## BaCaZn2Ge2 (Imm2)
PET-OMat-S (machine-learned potential) results
polycrystalline transverse sound velocity: 2.331 km s⁻¹
Debye temperature derived from elastic moduli: 261.1 K

## Al$_2$B$_4$As$_3$P$_3$ (Cm, no. 8)
HSE06 hybrid DFT results
E$_f$: -0.17 eV per atom

## SrAg2PbCl6 (R-3)
MN12-SX results
theoretical band gap: 4.59 eV

## ScIn$_2$N$_3$ (P3m1, no. 156), (0001) in-plane biaxial strain of -1%
r2SCAN meta-GGA results
lattice strain Δd/d$_0$ of the (0001) planes: 0.719 %

## HfNi$_5$ (F-43m, no. 216)
GGA-PBEsol results
DOS near E$_F$ (about ±0.2 eV): 1.163 states/eV per atom
spin polarisation in the vicinity of the Fermi level: -9.38 %
maximum spin magnetic moment on a single atom: 0.123 μB

## LaSc$_2$Ga$_3$ (P4/mmm, no. 123), (001)-plane biaxial strain: +1.6%, cell clamped out of plane
GGA-PBEsol results
lowest optical phonon frequency at Γ (imaginary shown as negative): 74.33 cm⁻¹

## Ge$_3$Si (R3m, no. 160)
GGA-PBEsol results
remark: without LO-TO splitting
maximum zone-center phonon frequency (no LO-TO splitting): 391 cm⁻¹

## CaZnAsN (P4/nmm, no. 129)
GGA-PBEsol results
lowest optical phonon frequency at Γ (imaginary shown as negative): -139.1 cm⁻¹

## HfTh2O3I6 (Cm)
MACE-MPA-0+D3(BJ) (machine-learned potential) results
E$_f$: -2.39 eV per atom

## Mn$_3$Ga$_2$Al (Cmmm, no. 65)
HSE06 hybrid DFT results
remark: doubtful
atomic volume: 16.1 Å3/atom

## TiNbNi$_2$Zn$_2$ (P-3m1, no. 164), under an applied pressure of 10 GPa
r2SCAN meta-GGA results
atomic volume: 12.7 Å3/atom

## Al$_3$PAsSb (C222, no. 21)
MN15-L results
theoretical band gap: 1.32 eV

## CaMgZnAl (F-43m, no. 216), under an applied pressure of 3 GPa
r2SCAN meta-GGA results
DOS near E$_F$ (about ±0.2 eV): 0.267 states/eV per atom
⟨v$_F$⟩: 10.13 10⁵ m/s

## CdZn$_2$S$_3$ (P6$_3$mc, no. 186)
optB88-vdW results
theoretical smallest direct gap: 1.439 eV

## CuHg$_2$As$_2$O$_8$ (P-1, no. 2)
GGA-PBEsol results
remark: doubtful
harmonic mean of the directional hole effective masses: 3.662 mₑ

## ScRh$_2$Ge$_2$ (I4/mmm, no. 139)
DFT-LDA results
theoretical band gap: 0.00 eV

## TiIr$_7$ (Fm-3m, no. 225), (001) in-plane biaxial strain of -2%
PET-OMat-S (machine-learned potential) results
remark: without LO-TO splitting
maximum zone-center phonon frequency (no LO-TO splitting): 223 cm⁻¹

## BaZnOSe (Cmcm)
GGA-PBEsol results
remark: without LO-TO splitting
maximum zone-center phonon frequency (no LO-TO splitting): 589 cm⁻¹

## TiIrGe (P-6m2, no. 187), uniaxially strained by +0.75% along [0001]
r2SCAN meta-GGA results
lowest optical phonon frequency at Γ (imaginary shown as negative): 110.9 cm⁻¹

## TaCr2N (Cmmm)
MS1 results
DOS near E$_F$ (about ±0.2 eV): 0.659 states/eV per atom
⟨v$_F$⟩: 3.357 10⁵ m/s

## AlB4N5 (I-4)
PET-MAD-S 1.6 (machine-learned potential) results
atomic volume: 6.7 Å3/atom

## Ga3Al4As7 (R3m)
HISS+SOC results
theoretical smallest direct gap: 2.124 eV

## CdAlSbTe (R3m), on the lattice of CdAlBiTe
GGA-PBEsol results
theoretical smallest direct gap: 0.708 eV

## Sr$_2$CdSb$_2$ (Cmc2$_1$, no. 36), uniaxially strained by +0.5% along [001]
AM05 results
theoretical smallest direct gap: 0.688 eV